{"compound": "Cl₃KRb₂", "space_group": "P3̄m1, no. 164", "system": "on the lattice of Rb2KBr3", "method": "HSE06", "calculated minimum vertical band gap [eV]": 5.807}
{"compound": "tungstenite (tungsten disulfide)", "space_group": "P6₃/mmc, no. 194", "system": "+6.75% shear strain between [0001] and [1-100]", "method": "GFN1-xTB (tight binding)", "remark": "doubtful: it relaxed to a cell whose proportions differ from the given one's by over 8%", "elastic strain energy [meV/atom]": 2.304, "shearing stress [GPa]": 0.377}
{"compound": "ScRhFeCd", "space_group": "I-4m2", "method": "HSE06", "remark": "doubtful: it relaxed to a cell whose proportions differ from the given one's by over 8%", "cell volume per atom [Å³/atom]": 16.8}
{"compound": "quaternary Heusler MnCoNiSn", "space_group": "F-43m", "system": "+1% biaxial strain in the (001) plane", "method": "HSE06", "density of states within about 0.2 eV of the Fermi energy [states/eV per atom]": 0.169, "near-E_F spin polarization [%]": 46.54, "largest local spin magnetic moment μ_spin [μ_B]": 4.137, "elastic strain energy [meV/atom]": 1.406, "avg. in-plane stress (+ = tension) [GPa]": 1.699}
{"compound": "NaZn2AlTe4", "space_group": "I-42m", "method": "PET-OMat-S (machine-learned potential)", "minimum optical phonon frequency ω_min at the Γ point (imaginary modes negative) [1/cm]": 39.81}
{"compound": "ZrPbO4", "space_group": "I-4m2", "method": "r2SCAN", "remark": "doubtful", "m_h* (harmonic average over directions) [m0]": 1.392}
{"compound": "As₃Mg₄Sb₅", "space_group": "P1, no. 1", "method": "PBEsol", "E_f [eV/atom]": -0.13}
{"compound": "AgNi₄Sb", "space_group": "C2/m, no. 12", "method": "optB86b-vdW", "density of states within about 0.2 eV of the Fermi energy [states/eV per atom]": 0.857}